DFT-PBE predicts that the (0 0 1) facet of karrooite (MgO5Ti2) (Cmcm) (14.8 Å film) has an ionization potential of 6.10 eV.
PW91 gives B2 HfOs a density of states within about 0.2 eV of the Fermi level of 0.147 states/eV per atom.
DFT-PBE gives a neutral Cd vacancy (V_Cd) (site 2 of 2) in monoclinic Cd2MgO6Zn3 (Cm) (36-atom cell) a net spin moment of the cell of 1.989 μB and a largest spin moment on one atom of 0.274 μB.
rSCAN predicts that rhombohedral CGeSi2 (R3m) has a density of states within about 0.4 eV of the Fermi level of 0.180 states/eV per atom.
PET-MAD-S 1.6 (machine-learned potential) predicts that Al5As3Sb2 (Cm) has a transverse speed of sound in a polycrystal of 2.973 km/s and an elastic Debye temperature of 334.4 K.
DFT-PBE gives a rhombohedral AuLaO2(11-20) slab (R-3m) (7.8 Å film) an electron affinity of 1.88 eV.
In experiments on AgGaSe2 (I-42d), the formation enthalpy is -239.4 kJ/mol, or -0.6203 eV/atom (298 K, EMF). SevenNet-l3i5+D3(BJ) (machine-learned potential) gives chalcopyrite AgGaSe2 (I-42d) a formation energy of -0.40 eV per atom.
In experiments on O2Ti (TiO2(B)), the band gap is 3.0 eV (n-type). HSEsol gives a P atom occupying an O lattice site (P_O) in trigonal O2Ti (P3121) (1 in 18) a theoretical widest gap near the Fermi level of 2.031 eV, a theoretical gap between filled and empty levels of 2.031 eV, a net spin moment of the cell of 1 μB and a largest spin moment on one atom of 0.405 μB.
DFT-PBEsol gives rhombohedral CdGeO6SiZn (R3) a bulk modulus of 168 GPa.
DFT-r2SCAN predicts that a Zn atom occupying a Ge lattice site (Zn_Ge) (site 1 of 2) in orthorhombic Ag5CuGe2 (Pmm2) (25% Zn) has a density of states within about 0.4 eV of the Fermi level of 0.281 states/eV per atom.
DFT-r2SCAN predicts that a rhombohedral CSc2Se(11-20) slab (R3m) (9.5 Å film) has an electron affinity of 2.81 eV.
DFT-r2SCAN predicts that a neutral Zn antisite on the Mg site (Zn_Mg) in C15 MgZn2 (24-atom cell) has a density of states within about 0.4 eV of the Fermi level of 0.253 states/eV per atom.